Calculated properties

formula & space group & case & functional & remark & result & measured \\
\hline
Zr5TaGe4 & P4/m & neutral Ge interstitial, 30-atom cell & HSE06 & - & N(E) within ~0.4 eV of E$_F$ 0.390 states/eV per atom & - \\
TaNb$_2$CN$_2$ & P$\bar{6}$m2, #187 & - & HSE06 & - & N(E) within ~0.4 eV of E$_F$ 0.271 states/eV per atom & - \\
Sn$_3$GeSi$_{10}$ & Cm, #8 & - & r²SCAN & - & N(E) within ~0.4 eV of E$_F$ 0.084 states/eV per atom & - \\
RuRhAl12 & Amm2 & neutral Al vacancy (next to 9 Al and 2 Ru), 28-atom cell & HSE06 & - & N(E) within ~0.4 eV of E$_F$ 0.237 states/eV per atom & - \\
LaCoNi & P-6m2 & - & LDA & doubtful: the average over energy may be far from the value at the Fermi level itself, and can even change the other way & N(E) within ~0.4 eV of E$_F$ 1.311 states/eV per atom & - \\
YTiO$_3$ & R3c, #161 & - & PBEsol+SOC & - & N(E) within ~0.4 eV of E$_F$ 0.415 states/eV per atom; largest on-site spin moment 0.782 Bohr magnetons; maximum absolute site-resolved orbital moment m$_{orb}$ 0.016 Bohr magnetons & YTiO3 (Pnma): ordered moment = 0.77 μB (powder, for Ti, low temperature, neutron diffraction) \\
Ni$_3$Ge$_2$ & P2/c, #13 & point defect As$_{\mathrm{Ge}}$ (6-fold site), 1 out of 12 & optB88-vdW & - & N(E) within ~0.4 eV of E$_F$ 0.508 states/eV per atom & - \\
Ti$_3$NbSi$_2$ & Fmm2, #42 & - & PBEsol & - & N(E) within ~0.4 eV of E$_F$ 0.602 states/eV per atom; formation energy referenced to the I4/mcm phases of Ti$_2$Si and Nb$_2$Si -22.95 meV per atom & - \\